* Ti on the Si sublattice in amorphous HfO2/amorphous SiO2 between TiN(001) electrodes with 1.7 excess O per square nanometre, 2.8 Å from the electrode's outer plane at interface 2 (with the amorphous SiO2), at a site bonded to 4 O, 8.6×10¹³ per cm²: r2SCAN (remark: one site in one model; not checked against measurements) formation energy at the electrode's Fermi level (against hcp Ti and Si) -0.64 eV
* Ge(111), with one H on each top Ge atom, etch step (*Ge)GeCl3 + HF(g) → *GeH + GeCl3F(g) (HF breaking the last Ge-Ge back bond), 1.25 nm² cell: transition-state theory on HSE06-D3(BJ)//r2SCAN+rVV10 (remark: r2SCAN+rVV10 missed its lab check on barriers) log10 of the rate of crossing the barrier in s⁻¹ (from the gas at 1 Torr, per free site, 25 °C) -33.7, log10 of the rate of crossing the barrier in s⁻¹ (from the gas at 1 Torr, per free site, 250 °C) -18.1, log10 of the rate of crossing the barrier in s⁻¹ (from the gas at 1 Torr, per free site, 600 °C) -9.7, log10 of the rate constant of crossing the barrier in s⁻¹ (from the adsorbed state, 25 °C) -27.9, log10 of the rate constant of crossing the barrier in s⁻¹ (from the adsorbed state, 250 °C) -11.0
* beta-Ga2O3, Fe–Zn defect pair (Fe_Ga–Zn_Ga), charge +2, spin 3, on the Ga site with 4 O at a mean 1.84 Å and the Ga site with 6 O at a mean 2.00 Å, about C1 symmetry, nucleus: Zn with 4 O at 1.89 to 2.00 Å, part of the defect, 3.3 Å from the atom with the most spin: r2SCAN on HSE06 geometries (remark: the ground state is unsure) quadrupole coupling eQVzz/h of ⁶⁷Zn -20.2 MHz, net spin on the atom (in its Voronoi cell) 0.020 electrons
* formation of neutral [Hg(C5H7O2)(OH)(H2O)] plus H2O and H⁺ from the [Hg(C5H7O2)(H2O)3]⁺ cation in water, ligand, in any protonation state: acetylacetonate: r2SCAN-D4/SMD//B3LYP-D4 with 12 explicit outer waters (remark: the same calculation in ωB97M-V/SMD missed its lab check; the method's mean absolute error on like measurements is 2.6 log units) pKa at 25 °C 2.2
* Si₂N dangling-bond center near the Si(001)–Si3N4 interface after H addition, within non-crystalline Si3N4, 3.1 Å from interface no. 1: HISS (remark: one site in one model; a lower structure may be missing; not checked against measurements) passivation reaction energy (negative if exothermic) exchanging atoms with H2 molecules (Fermi level at mid-gap of Si) -1.72 eV
* amorphous indium zinc oxide with an atomic In:Zn ratio of 2:1, In atom (bonded to 6 O at 2.11 to 2.32 Å), defect-free quenched configuration #4: r2SCAN (remark: such values missed their lab check, which had only other elements; a learned potential made the glass) quadrupole coupling C_Q of ¹¹⁵In -187 MHz, field-gradient asymmetry η 0.48
* oxidation of the Si–Si bond in the silicon cluster model SiH2F-SiH3 by ClO⁻ in aqueous solution, reactants plus 3 explicit H2O, etchant conc. 1 M, multistep oxidative route: ωB97M-V/C-PCM//B3LYP-D4 (remark: this method missed its lab check; no saddle was found, so a constrained structure stands in for it) Gibbs energy of the first transition state relative to the separated reactants (Si-O forms, 25 °C) 37.3 kJ/mol
* Sn substituting for Al at the coincidence interface of Al-terminated θ-CuAl2(001) with two sheets of graphene, interfacial area of 1.08 nm² per solute, 3:20 surface-cell matching, rotated 15°, strains of 3.5% and -0.4% applied to the graphene: r2SCAN+rVV10 (remark: not checked against measurements; an idealized interface, with no sites tried inside the graphene) segregation energy from a substitutional site in bulk CuAl2 (negative if bound) (most stable site) -0.75 eV